Calculated properties

gas-phase DEA reaction e⁻ + RhBr → Rh⁻ + Br
functional: B2GP-PLYP-D3(BJ)//ωB97X-D3(BJ)
remark: not checked against measurements; includes a large, rough spin-orbit shift; an atom's spin-orbit lowering may be too small
thermochemical onset at 0 K: 2.09 eV

conversion of surface-bound MoCl₄ and BH₂ into surface-bound MoCl₃ and BH₂Cl on Mo(321)
functional: harmonic transition-state theory on optB88-vdW//rev-vdW-DF2
remark: the same calculation in rev-vdW-DF2 missed its lab check on barriers; the barrier may be too low, as DFT didn't follow the whole path; a much lower path may exist; only an estimate, as no saddle converged; a reactant or product has no intact minimum
log10(k_f/s⁻¹) at 200 °C, per site at unit coverages: -8.6
log10(k_f/s⁻¹) at 300 °C, per site at unit coverages: -4.9
log10(k_f/s⁻¹) at 400 °C, per site at unit coverages: -2.3

gaseous SnH2(NH2)2, name: diamidodihydridotin
functional: B2GP-PLYP-D3(BJ)//ωB97X-D3(BJ)
remark: not checked against measurements; the ion is at best metastable
electron affinity E(optimized neutral) − E(optimized anion): -0.28 eV
VDE (anion): 1.04 eV

a-InGaZnO (In:Ga:Zn = 2:1:2), O atom (bonded to 3 In and 1 Zn; 2.70 Å from the defect) at interstitial H (charge -1; as H on metal; nearest metals Zn at 1.7 Å, In at 1.8 Å, In at 2.4 Å, In at 3.1 Å and Zn at 3.6 Å)
functional: r²SCAN
remark: not checked against measurements; a learned potential made the glass; usually not the lowest form at this charge; without the cell's charged background, about 0.2 eV higher per unit of positive charge; with the core hole its sign may differ
initial-state chemical shift of the O 1s binding energy from its mean in the defect-free film: 0.29 eV
O 1s binding energy shift in the initial-state approximation, relative to the same atom without the defect: 0.13 eV

dimerized Si(100)-(2×1) with one terminal Si-Cl bond per dimer atom, etch step (*Si)2(*SiCl)SiCl + HCl(g) → (*Si)2SiCl2 + *SiHCl (HCl breaking the Si-Si dimer bond; biaxially strained by -2%), 1.14 nm² cell
functional: r2SCAN+rVV10
remark: its k-points omit Γ, so the gap may be too wide
highest occupied orbital energy of the initial slab on the absolute vacuum scale: -6.03 eV
lowest unoccupied level of the slab relative to the vacuum level before reaction: -4.59 eV

CH₂C(C)CHCHC* dissociation into CHCHC* + CH₂CC* on ScSi(010) with a mixed Sc/Si termination (c < a < b)
functional: harmonic transition-state theory on r2SCAN+rVV10//rev-vdW-DF2
remark: the same calculation in rev-vdW-DF2 missed its lab check on barriers
log10(k_f/s⁻¹) at 200 °C: -1.1
log10(k_f/s⁻¹) at 300 °C: 1.5
log10(k_f/s⁻¹) at 400 °C: 3.3
log10 k_b (s⁻¹ per site, unit coverages) at 300 °C: 2.4

gaseous YO⁻, singlet, anion of: yttrium monoxide
functional: ωB97X-D3(BJ)
Y Hirshfeld charge: -0.31 e
O Hirshfeld charge: -0.69 e

one Mg atom on substrate-free graphene with a hexagonal six-atom vacancy whose 6 undercoordinated edge atoms are exchanged for O
functional: HSE06+rVV10 on r2SCAN+rVV10 geometries
remark: the same calculation in r2SCAN+rVV10 missed its lab check
−ΔE_ads at the most stable site, relative to the free atom: 0.20 eV
transition-state energy for penetration relative to the free atom: 0.22 eV
most favourable site energy, adatom on the perfect sheet taken as zero: -0.03 eV
energy difference between the penetration transition state and an adatom on the pristine sheet, positive if the transition state is higher: 0.39 eV

non-polar orthorhombic (Pbcn) HfO2 with Zr on 75% of the cation sites, with the dopants filling adjacent cation planes in turn, normal to the polar phase's c axis, stress-free, Zr24Hf8O64 cell
functional: HSE06 on r2SCAN+rVV10 geometries
calculated VBM–CBM gap (counting any defect levels): 6.24 eV

Si(NH₂)₂(OH)-NHSiH₃ + H₃PO₄ reaction in water (Si–N bond breaking, silicon nitride cluster model), 3 further explicit waters, etchant at 1 mol/L, associative path
functional: PBE0-D3(BJ)/SMD//B3LYP-D4
remark: this method missed its lab check
ΔG of the product complex vs. separated reactants (25 °C): -93.4 kJ/mol

β-Si₃N₄(0001) with surface densities of 6.0 nm⁻² for NH₂ and 6.0 nm⁻² for NH, band of the symmetric N-H stretch of weakly hydrogen-bonded NH2 bonded to Si (2 modes per cell) at the reacting site before the step N-H* + SiMe3Cl → N-SiMe3* + HCl, 1.5 nm² cell
functional: PBEsol
bond length averaged over the stretching bonds: 1.023 Å

a-InGaZnO (In:Ga:Zn = 1:3:2), O atom (bonded to 1 In and 2 Zn; 3.90 Å from the defect) at interstitial H (charge +1; as a hydroxyl; nearest metals Zn at 2.5 Å, In at 2.7 Å, Zn at 2.8 Å, Ga at 3.0 Å and Zn at 3.0 Å)
functional: LAK on r2SCAN geometries
remark: such values missed their lab check; a learned potential made the glass
¹⁷O C_Q: 4.95 MHz